Q: What does r2SCAN give for an O atom (bonded to 4 Ga; 3.62 Å from the defect) at interstitial H (charge +1; as a hydroxyl; nearest metals Ga at 2.4 Å, Ga at 2.4 Å, Ga at 2.8 Å, Zn at 3.0 Å and Ga at 3.1 Å) in amorphous In-Ga-Zn oxide (In:Ga:Zn = 1:4:1) (remark: not checked against measurements; a learned potential made the glass; without the cell's charged background, about 0.2 eV higher per unit of positive charge; with the core hole its sign may differ)?
A: The initial-state chemical shift of the O 1s binding energy from its mean in the defect-free film is 0.52 eV and the initial-state ΔBE(O 1s) vs. the same atom without the defect is 0.21 eV.

Task: estimate the r2SCAN result for an O atom (bonded to 2 Ga and 1 Zn; 2.62 Å from the defect) at an O vacancy (charge +2; the missing O was bonded to 3 Ga and 1 Zn; nearest metals Ga at 1.9 Å, Ga at 2.3 Å, Zn at 2.5 Å, Ga at 2.8 Å and Ga at 3.0 Å) in a-Ga-Zn-O (cation ratio Ga:Zn = 5:1) (remark: not checked against measurements; a learned potential made the glass; includes a lasting rearrangement of the glass; without the cell's charged background, about 0.2 eV higher per unit of positive charge; with the core hole its sign may differ).
Answer: initial-state chemical shift of the O 1s binding energy from its mean in the defect-free film -0.12 eV and initial-state ΔBE(O 1s) vs. the same atom without the defect 0.21 eV

Task: estimate the r2SCAN result for an O atom (bonded to 4 Zn; 2.80 Å from the defect) at interstitial H (charge -1; as H on metal; nearest metals Zn at 1.7 Å, Zn at 1.8 Å, Zn at 2.4 Å, Zn at 3.0 Å and Zn at 3.3 Å) in a-In-Zn-O (cation ratio In:Zn = 1:3) (remark: not checked against measurements; a learned potential made the glass; it may ionize in a larger cell; usually not the lowest form at this charge; without the cell's charged background, about 0.2 eV higher per unit of positive charge; with the core hole its sign may differ).
Answer: initial-state chemical shift of the O 1s binding energy from its mean in the defect-free film -0.40 eV and initial-state ΔBE(O 1s) vs. the same atom without the defect -0.15 eV

Q: What does r2SCAN give for an O vacancy holding two H (charge 0) in a-In-Zn-O (cation ratio In:Zn = 2:1) (remark: not checked against measurements; a learned potential made the glass; with the core hole its sign may differ; some sites aren't minima in HSE06; some sites include a lasting rearrangement of the glass)?
A: The initial-state O 1s binding energy shift (averaged over O atoms within 4 Å of the defect, relative to the same atoms in the defect-free structure, mean of 8 sites) is 0.00 eV, the initial-state chemical shift of the O 1s binding energy (average for neighbouring O atoms up to 4 Å from the defect, relative to their own defect-free values, lower end of the range over 8 sites) is -0.11 eV, the initial-state O 1s BE shift (avg. over O within 4 Å of the defect vs. same atoms without it, max. of 8 sites) is 0.24 eV and the 1σ spread of the initial-state O 1s core-level shift over 8 defect sites, each averaged over all O within 4 Å of the defect, referenced to the same atoms without the defect is 0.11 eV.

Q: What does r2SCAN give for an O atom (bonded to 1 In and 3 Zn; 3.44 Å from the defect) at interstitial H (charge -1; as H on metal; nearest metals Zn at 1.7 Å, Zn at 1.7 Å, Ga at 2.9 Å, Zn at 3.1 Å and Ga at 3.4 Å) in amorphous In-Ga-Zn-O (In:Ga:Zn = 1:3:6) (remark: not checked against measurements; a learned potential made the glass; usually not the lowest form at this charge; without the cell's charged background, about 0.2 eV higher per unit of positive charge; with the core hole its sign may differ)?
A: The initial-state chemical shift of the O 1s binding energy from its mean in the defect-free film is -0.14 eV and the initial-state ΔBE(O 1s) vs. the same atom without the defect is -0.05 eV.

Task: estimate the r2SCAN result for an O atom (bonded to 2 In and 1 Zn; 3.98 Å from the defect) at interstitial H (charge +1; as a hydroxyl; nearest metals Zn at 2.4 Å, Zn at 2.4 Å, Zn at 2.7 Å, In at 2.8 Å and Ga at 2.9 Å) in low-density a-InGaZnO4 model with ρ = 5.24 g·cm⁻³ (remark: not checked against measurements; a learned potential made the glass; includes a lasting rearrangement of the glass; without the cell's charged background, about 0.2 eV higher per unit of positive charge; with the core hole its sign may differ).
Answer: initial-state chemical shift of the O 1s binding energy from its mean in the defect-free film -0.80 eV and initial-state ΔBE(O 1s) vs. the same atom without the defect -0.54 eV

Q: What does r2SCAN give for an O atom (neighbours Ga at 1.89 Å (which has 4 O), Ga at 1.93 Å (5 O), In at 2.23 Å (6 O), In at 2.51 Å (5 O); 3.37 Å from the defect) at an O vacancy holding one H (charge +1; as H on metal; the missing O was bonded to 1 In, 1 Ga and 2 Zn; nearest metals Zn at 1.9 Å, Zn at 2.0 Å, Ga at 2.1 Å, In at 2.4 Å and In at 3.3 Å) in amorphous In-Ga-Zn oxide (In:Ga:Zn = 2:3:1) (remark: not checked against measurements; a learned potential made the glass; without the cell's charged background, about 0.2 eV higher per unit of positive charge; with the core hole its sign may differ)?
A: The initial-state chemical shift of the O 1s binding energy from its mean in the defect-free film is 0.54 eV and the initial-state ΔBE(O 1s) vs. the same atom without the defect is -0.28 eV.

Q: What does r2SCAN give for an O atom (bonded to 2 Ga and 1 Zn; to 1 In, 2 Ga and 1 Zn without the defect; 3.91 Å from the defect) at interstitial H (charge -1; as a hydroxyl; nearest metals Zn at 2.6 Å, Zn at 2.6 Å, In at 2.6 Å, In at 2.8 Å and In at 2.8 Å) in amorphous In-Ga-Zn-O (In:Ga:Zn = 2:1:3) (remark: not checked against measurements; a learned potential made the glass; it may ionize in a larger cell; metals trap two of the electrons, and in HSE06 such forms are almost never as stable as charge +1; includes a lasting rearrangement of the glass; without the cell's charged background, about 0.2 eV higher per unit of positive charge; with the core hole its sign may differ)?
A: The initial-state chemical shift of the O 1s binding energy from its mean in the defect-free film is 0.11 eV and the initial-state ΔBE(O 1s) vs. the same atom without the defect is -0.29 eV.

Q: What does r2SCAN give for an O atom (neighbours Zn at 2.07 Å (which has 3 O), Zn at 2.07 Å (4 O), Zn at 2.11 Å (5 O), Zn at 2.13 Å (5 O), Zn at 2.32 Å (5 O); 2.67 Å from the defect) at an O vacancy (charge 0; the missing O was bonded to 4 Zn; nearest metals Zn at 1.4 Å, Zn at 1.6 Å, Zn at 1.7 Å, Zn at 2.3 Å and Zn at 3.1 Å) in a-In-Zn-O (cation ratio In:Zn = 1:2) (remark: not checked against measurements; a learned potential made the glass; with the core hole its sign may differ)?
A: The initial-state chemical shift of the O 1s binding energy from its mean in the defect-free film is 0.17 eV and the initial-state ΔBE(O 1s) vs. the same atom without the defect is 0.19 eV.

Q: What does r2SCAN give for an O atom (bonded to 3 Ga; 3.78 Å from the defect) at interstitial H (charge +1; as a hydroxyl; nearest metals Ga at 2.4 Å, Ga at 2.4 Å, In at 2.8 Å, In at 2.9 Å and Ga at 3.0 Å) in a-In-Ga-O (cation ratio In:Ga = 1:1) (remark: not checked against measurements; a learned potential made the glass; includes a lasting rearrangement of the glass; without the cell's charged background, about 0.2 eV higher per unit of positive charge; with the core hole its sign may differ)?
A: The initial-state chemical shift of the O 1s binding energy from its mean in the defect-free film is 0.55 eV and the initial-state ΔBE(O 1s) vs. the same atom without the defect is 0.20 eV.

Task: estimate the r2SCAN result for an O atom (bonded to 1 Ga and 3 Zn; 2.86 Å from the defect) at an O vacancy holding one H (charge +1; as H on metal; the missing O was bonded to 1 Ga and 3 Zn; nearest metals Ga at 1.8 Å, Zn at 2.0 Å, Zn at 2.3 Å, Zn at 3.1 Å and Ga at 3.4 Å) in amorphous Ga-Zn oxide (Ga:Zn = 1:2) (remark: not checked against measurements; a learned potential made the glass; includes a lasting rearrangement of the glass; without the cell's charged background, about 0.2 eV higher per unit of positive charge; with the core hole its sign may differ).
Answer: initial-state chemical shift of the O 1s binding energy from its mean in the defect-free film 0.83 eV and initial-state ΔBE(O 1s) vs. the same atom without the defect 0.24 eV

Task: estimate the r2SCAN result for an O atom (bonded to 2 Ga and 2 Zn; 3.04 Å from the defect) at interstitial H (charge -1; as H on metal; nearest metals Ga at 1.6 Å, Zn at 2.1 Å, Ga at 2.9 Å, Zn at 3.0 Å and Zn at 3.3 Å) in a-Ga-Zn-O (cation ratio Ga:Zn = 1:1) (remark: not checked against measurements; a learned potential made the glass; usually not the lowest form at this charge; without the cell's charged background, about 0.2 eV higher per unit of positive charge; with the core hole its sign may differ).
Answer: initial-state chemical shift of the O 1s binding energy from its mean in the defect-free film -0.01 eV and initial-state ΔBE(O 1s) vs. the same atom without the defect -0.05 eV